First-principles data

Compound	Symmetry	Case	Functional	Remark	Result
ordered Ta0.5Nb0.5W3	No. 123	Hf incorporated on the Ta sublattice, 1 in 4	HSE06	-	substitution energy 0.79 eV
Sn3S4Se2	R3	-	MACE-MPA-0+D3(BJ) (machine-learned potential)	without LO-TO splitting	top optical phonon 308 cm⁻¹